OH adsorbed on hydroxylated monoclinic HfO2(001), with 7.6 bridging OH per nm², intact molecule, surface coverage 0.95 nm^-2 / r²SCAN+rVV10 / net Bader charge on the adsorbate: -0.41 e / vacuum level shift on adsorption: -0.15 eV / magnitude of the adsorbate's Hirshfeld spin moment: 0.42 μB
InCl3 adsorbed on bare CoSi2(111), ending in a Si-Co-Si trilayer, coverage 0.91 per nm², intact / r²SCAN+rVV10 (remark: at best metastable, as a reacted form is lower in r2SCAN+rVV10) / net Bader charge on the adsorbate: -0.82 e / work function change on adsorption: 0.26 eV
AlH* on Al-terminated Al3Ta(110) / rev-vdW-DF2 / net Bader charge on the adsorbate: -0.43 e / work function change on adsorption (one adsorbate per 1.4 nm²): 0.14 eV / highest harmonic wavenumber of the adsorbate: 1255 cm-1
Cl atom adsorbed on the clean Al(111) surface, 0.91/nm² coverage / r²SCAN+rVV10 (remark: some Bader basins are ill defined) / net Bader charge on the adsorbate: -0.85 e
1,2,4-triazole adsorbed on α-cristobalite SiO2(101) with 2.4 OSiMe3 and 2.4 OH per nm², intact molecule, surface coverage 0.61 nm^-2 / r²SCAN+rVV10 (remark: distant slab atoms move, so it may depend on the cell's size; one of several forms of this termination) / net Bader charge on the adsorbate: 0.03 e / vacuum level shift on adsorption: 0.15 eV
SiBrCl2 adsorbed on Mo/Si-terminated tetragonal MoSi2(110) / rev-vdW-DF2 / net Bader charge on the adsorbate: -0.63 e / work function change on adsorption (one adsorbate per 1.25 nm²): 0.49 eV / highest harmonic wavenumber of the adsorbate: 511 cm-1
Mo(CO)6 adsorbed on Co(0001), with a full layer of H in fcc hollows, coverage 1.19 per nm², intact / r²SCAN+rVV10 / net Bader charge on the adsorbate: -0.03 e / work function change on adsorption: -0.06 eV / magnitude of the adsorbate's Hirshfeld spin moment: 0.00 μB
Si(nPr)(OMe)3 adsorbed on β-Si3N4(0001) with 6.0 NH2 and 6.0 NH per nm², intact molecule, surface coverage 0.67 nm^-2 / r²SCAN+rVV10 / net Bader charge on the adsorbate: -0.01 e / vacuum level shift on adsorption: -0.30 eV
S atom adsorbed on the clean Rh(111) surface, 1.01/nm² coverage / r²SCAN+rVV10 / net Bader charge on the adsorbate: -0.29 e / work function change on adsorption: 0.03 eV / magnitude of the adsorbate's Hirshfeld spin moment: 0.00 μB
NH2 adsorbed on the TiSi2 (131) facet terminated by silicon and titanium (C54 structure, a axis shortest, c axis longest) / rev-vdW-DF2 / net Bader charge on the adsorbate: -0.72 e / work function change on adsorption (one adsorbate per 1.11 nm²): -0.37 eV / highest harmonic wavenumber of the adsorbate: 3415 cm-1
CH2NHC adsorbate on Ru(10-11) / rev-vdW-DF2 / net Bader charge on the adsorbate: -0.68 e / work function change on adsorption (one adsorbate per 0.93 nm²): -0.69 eV / highest harmonic wavenumber of the adsorbate: 3349 cm-1
W(CO)6 adsorbate on the clean (110) surface of tantalum, intact molecule, surface coverage 0.81 nm^-2 / r²SCAN+rVV10 (remark: at best metastable, as a reacted form is lower in r2SCAN+rVV10) / net Bader charge on the adsorbate: -4.81 e / work function change on adsorption: 0.05 eV
CHC adsorbed on Ir(111) already carrying 7.8 O adatoms per square nanometre, periodic surface cell of 1.03 square nanometres / rev-vdW-DF2 / net Bader charge on the adsorbate: -0.34 e / work function change on adsorption: -0.34 eV / highest harmonic wavenumber of the adsorbate: 3152 cm-1
Ti(OMe)4 adsorbed on TiN(111), with a full layer of NH in the places of the next N, intact molecule, surface coverage 1.08 nm^-2 / r²SCAN+rVV10 (remark: an idealized termination) / net Bader charge on the adsorbate: -0.01 e / work function change on adsorption: -0.51 eV
SiH4 on the clean rutile GeO2(110) surface, intact molecule, surface coverage 0.93 nm^-2 / r²SCAN+rVV10 (remark: at best metastable, as a reacted form is lower in r2SCAN+rVV10) / net Bader charge on the adsorbate: 0.11 e / vacuum level shift on adsorption: -0.67 eV
butanal adsorbed on 4H-SiC(0001), with one OH on each top Si atom, intact molecule, surface coverage 1.02 nm^-2 / r²SCAN+rVV10 (remark: an idealized termination) / net Bader charge on the adsorbate: 0.01 e / vacuum level shift on adsorption: -0.37 eV
SiH3(NiPr2) adsorbed on silicon (100)-(2×1) with one OH and one H on every dimer, the OH groups lined up on the same side of the row, intact molecule, surface coverage 0.85 nm^-2 / r²SCAN+rVV10 / net Bader charge on the adsorbate: 0.06 e / vacuum level shift on adsorption: -0.36 eV
Al-terminated RuAl(100) slab with adsorbed cyclo[CCCCHCH] / rev-vdW-DF2 / net Bader charge on the adsorbate: -2.77 e / work function change on adsorption (one adsorbate per 1.07 nm²): 0.72 eV / highest harmonic wavenumber of the adsorbate: 3074 cm-1
CH2CHCH adsorbed on the Al/Ir-terminated IrAl(110) surface / rev-vdW-DF2 / net Bader charge on the adsorbate: -0.64 e / work function change on adsorption (one adsorbate per 1.02 nm²): -0.44 eV / highest harmonic wavenumber of the adsorbate: 2991 cm-1
SiHMe3 adsorbed on fluorinated β-Ga2O3(010), with 2.9 terminal F and 8.7 bridging F per nm², coverage 0.73 per nm², intact / r²SCAN+rVV10 (remark: the surface is metastable, as it has a lower form; at best metastable, as a reacted form is lower in r2SCAN+rVV10) / net Bader charge on the adsorbate: 0.23 e / vacuum level shift on adsorption: -0.97 eV
Ni(CO)4 adsorbed on bare NiSi(010), in the setting Pnma, whose b is the shortest axis, coverage 0.89 per nm², intact / r²SCAN+rVV10 (remark: partly dissociated, with a bond stretched by over 18%; the thin slab distorts; the surface is metastable, as it has a lower form; at best metastable, as a reacted form is lower in r2SCAN+rVV10) / net Bader charge on the adsorbate: -0.89 e / work function change on adsorption: 0.16 eV
HF adsorbed on Mo(110), with half a layer of O in threefold hollows (2×1), coverage 0.89 per nm², intact / r²SCAN+rVV10 (remark: at best metastable, as a reacted form is lower in r2SCAN+rVV10) / net Bader charge on the adsorbate: -0.03 e / work function change on adsorption: -0.04 eV
Si2H6 on the hydroxylated (001) facet of anatase-phase TiO2 carrying 4.7 terminal OH groups per nm², intact molecule, surface coverage 0.78 nm^-2 / r²SCAN+rVV10 (remark: the real surface's reconstruction is left out; at best metastable, as a reacted form is lower in r2SCAN+rVV10; some Bader basins are ill defined) / net Bader charge on the adsorbate: 0.02 e
MoBr adsorbed on Mo/N-terminated β-Mo2N(001) / rev-vdW-DF2 / net Bader charge on the adsorbate: -0.17 e / work function change on adsorption (one adsorbate per 1.08 nm²): 0.72 eV / highest harmonic wavenumber of the adsorbate: 294 cm-1